DFT (PBE) run on Zr5C2N3 (R-3m) finished: density of states N(E) averaged over approximately EF ± 0.2 eV = 0.238 states/eV per atom
DFT-LDA run on Sb (Pm-3m), pressurized to 1 GPa finished: density of states N(E) averaged over approximately EF ± 0.2 eV = 0.464 states/eV per atom, average Fermi velocity = 16.39 10⁵ m/s